formula, space group, method, result
hexagonal Na₂AuSn₃, "P6₃/mmc, #194", DFT-r2SCAN, mean Bader basin volume (Na) 9.9 Å³; mean Bader basin volume (Au) 32.7 Å³; mean Bader basin volume (Sn) 33.6 Å³
Nb2O5, P21/m, r²SCAN+rVV10, mean Bader basin volume (Nb) 9.6 Å³; mean Bader basin volume (O) 13.4 Å³
tetragonal MgRh₂Sb, "I4/mmm, #139", DFT-r2SCAN, mean Bader basin volume (Mg) 5.1 Å³; mean Bader basin volume (Rh) 19.4 Å³; mean Bader basin volume (Sb) 18.6 Å³
C5H6CoO4, P2/c, r²SCAN+rVV10, mean Bader basin volume (Co) 11.1 Å³; mean Bader basin volume (H) 6.1 Å³; mean Bader basin volume (C) 7.1 Å³; mean Bader basin volume (O) 15.5 Å³
monoclinic GaZr₂Te₄, "P2/m, #10", r²SCAN+rVV10, mean Bader basin volume (Ga) 22.8 Å³; mean Bader basin volume (Zr) 15.4 Å³; mean Bader basin volume (Te) 40.2 Å³
LiTl3Zr2Se6, C2/m, r²SCAN+rVV10, mean Bader basin volume (Li) 4.0 Å³; mean Bader basin volume (Tl) 28.6 Å³; mean Bader basin volume (Zr) 13.6 Å³; mean Bader basin volume (Se) 31.8 Å³
tetragonal Pd₄Cu₃Zn, "I4/mmm, #139", DFT-r2SCAN, mean Bader basin volume (Pd) 15.8 Å³; mean Bader basin volume (Cu) 11.0 Å³; mean Bader basin volume (Zn) 10.7 Å³
tetragonal ZrTiCuAu, "P4mm, #99", DFT-r2SCAN, mean Bader basin volume (Zr) 17.9 Å³; mean Bader basin volume (Ti) 12.7 Å³; mean Bader basin volume (Cu) 15.4 Å³; mean Bader basin volume (Au) 22.2 Å³
tetragonal ScFeGe, "P4/nmm, #129", DFT-r2SCAN, mean Bader basin volume (Sc) 11.6 Å³; mean Bader basin volume (Fe) 13.7 Å³; mean Bader basin volume (Ge) 24.6 Å³
CuPt-ordered In₂AsP, "R3m, #160", r²SCAN+rVV10, mean Bader basin volume (In) 22.4 Å³; mean Bader basin volume (As) 32.0 Å³; mean Bader basin volume (P) 30.3 Å³
trigonal BiCoRuO₆, "P312, #149", r²SCAN+U, mean Bader basin volume (Bi) 16.2 Å³; mean Bader basin volume (Co) 7.0 Å³; mean Bader basin volume (Ru) 9.6 Å³; mean Bader basin volume (O) 12.0 Å³
InCrWO6, P-31c, r²SCAN+U, mean Bader basin volume (In) 11.7 Å³; mean Bader basin volume (Cr) 7.6 Å³; mean Bader basin volume (W) 8.4 Å³; mean Bader basin volume (O) 12.4 Å³